Calculations on tungsten in Im3̄m ((100) equi-biaxial tensile straining with free Poisson relaxation perpendicular to the plane) with r²SCAN yield a relative volume change at 0.8% biaxial strain of 1.0 %, a relative volume change at 2% biaxial strain of 2.6 %, a relative volume change at 4% biaxial strain of 5.3 %, a relative volume change at 6% biaxial strain of 7.9 %, a relative volume change at 8% biaxial strain of 10.2 % and a relative volume change at 9% biaxial strain of 11.1 %.
Calculations on H replacing N in wurtzite gallium nitride (1×10²⁰ cm⁻³ neutral defects, hydrogen relaxed off-site into a vacancy–interstitial-like configuration, averaged over crystal directions) with PBEsol (partly with r²SCAN force constants) + T-matrix and Boltzmann transport (remark: the same calculation in r2SCAN missed its lab check; from a small supercell, whose images affect the defect strongly) yield a reduction in lattice thermal conductivity at 300 K of 65 % and a thermal resistivity increment ΔW (300 K) of 8.2 m K/kW.
With transition-state theory with Eckart tunneling on PW6B95-D3(BJ)//ωB97X-D3(BJ), we obtain for the vapor-phase conversion of Rh(CH₂CHCH₂)₃ and AlH₃ into RhH(CH₂CHCH₂)₂ and AlH₂(CH₂CHCH₂) by exchange of ligands (remark: not checked against measurements; one step's saddle wasn't found in DFT; overstated, as the saddle lies below the reactants; the pair may be trapped as a complex) a log10 k at 100 °C (high-pressure limit, k in cm³ molecule⁻¹ s⁻¹) of -11.8, a log10 k at 200 °C (high-pressure limit, k in cm³ molecule⁻¹ s⁻¹) of -12.2, a log10 k at 300 °C (high-pressure limit, k in cm³ molecule⁻¹ s⁻¹) of -12.5 and a log10 k at 400 °C (high-pressure limit, k in cm³ molecule⁻¹ s⁻¹) of -12.7.
With r²SCAN+rVV10, we obtain for NH/hydroxylated m-HfO₂(1̄11), OH density 2.3 nm⁻² terminal and 2.3 nm⁻² bridging (undissociated, 0.76 molecules/nm²) (remark: not checked against measurements) an adsorption energy (negative if bound) of -2.07 eV.
Calculations on one Cl2 molecule in compacted amorphous SiO₂ (at the migration bottleneck of one glass model, inside a ring with 9 Si and 9 O members, centred 1.81 Å from the nearest atom before gas insertion, tightest contact 2.54 Å from guest Cl to host O) with r²SCAN+rVV10 (remark: the glass is a bond-switching model; for the intact gas, which may also react with the glass) yield a diffusion jump length λ of 2.2 Å, a largest shift in position of a glass atom from before to after the hop of 1.0 Å, a migration energy E_m for that individual jump from its shallower side, computed with coarser settings of 0.42 eV and an activation energy for that single hop out of the deeper well (coarser computational settings) of 1.70 eV.
Calculations on Al substituting for Si at the (211) twin boundary in C11b MoSi₂ (most compressed Si substitutional site, solute coverage 1/0.85 nm⁻²) with r²SCAN (remark: not checked against measurements) yield a segregation energy relative to a substitutional site in bulk MoSi₂ (negative = favorable segregation) of 0.23 eV.
Calculations on an O atom (bonded to 1 In, 1 Ga and 1 Zn; to 1 In, 1 Ga and 2 Zn without the defect; 2.83 Å from the defect) at an O vacancy (charge +2; the missing O was bonded to 3 In and 1 Zn; nearest metals In at 2.2 Å, In at 2.4 Å, Zn at 2.5 Å, In at 2.5 Å and Zn at 3.1 Å) in amorphous InGaZnO4 with r²SCAN (remark: such values missed their lab check; a learned potential made the glass) yield a nuclear quadrupole coupling constant C_Q of ¹⁷O of 4.65 MHz and an electric field gradient asymmetry parameter of 0.27.
With ωB97M-V//ωB97X-D3(BJ), we obtain for the dissociative (e,2e) reaction of gas-phase ReH₂ leading to neutral ReH and the H⁺ ion (remark: not checked against measurements; a ground state's spin is unsure) a thermodynamic energy threshold E_thr at 0 K of 15.94 eV.